ZnSc2SeS3 (space group Cm)
functional: r²SCAN+D3(BJ)-ATM
hole mass (harmonic mean over directions): 2.465 m_e

MgScCu4 (space group F-43m, no. 216)
functional: MS-B86bl
density of states within about 0.2 eV of the Fermi level: 0.505 states/eV per atom

Ag3CuIn2 (space group Pm, no. 6), +1.5% shear strain between [001] and [010]
functional: PET-OMat-S (machine-learned potential)
energy relative to the unstrained cell: 0.282 meV/atom
shear stress: 0.300 GPa

Ti2RhPtPb2 (space group P-6m2, no. 187), on the lattice of Ti2RhPtAl2
functional: OFR2
density of states within about 0.2 eV of the Fermi level: 0.602 states/eV per atom

La2PTe (space group P4/mmm, no. 123)
functional: PET-OMat-S (machine-learned potential)
elastic constant C44: 18.80 GPa
Poisson's ratio (Hill average): 0.287
longitudinal speed of sound in a polycrystal: 4.314 km/s
transverse speed of sound in a polycrystal: 2.360 km/s
elastic Debye temperature: 249.7 K

MnPd (space group P4/mmm)
functional: RPA@PBEsol
remark: doubtful: it includes the strain energy of another functional's geometry
energy of formation: -0.40 eV per atom

Sc3TiIn4 (space group I4/mmm, no. 139), on the lattice of LuSc3In4
functional: PBEsol+DMFT
largest lasting moment of a d shell in the paramagnet: 1.191 μB
largest instantaneous moment of a d shell: 1.923 μB

ordered Hf0.25Ti0.5Zr0.25N (space group P3m1, no. 156)
functional: r2SCAN meta-GGA
resistivity at 300 K: 23.9 μΩ cm

barium hexafluorosilicate (BaSiF6) (space group Fm-3m, no. 225)
functional: vdW-DF-cx
remark: without LO-TO splitting
top optical phonon: 709 cm⁻¹

RhPt2 (space group Immm)
functional: PET-OMat-S (machine-learned potential)
lowest optical phonon at the zone centre (negative if imaginary): 96.21 cm⁻¹

PbZnO2 (space group Pnma, no. 62), at 8 GPa
functional: B3LYP
calculated band gap: 3.08 eV

BaZnInGa2 (space group Imm2, no. 44)
functional: r2SCAN meta-GGA
energy of formation: -0.45 eV per atom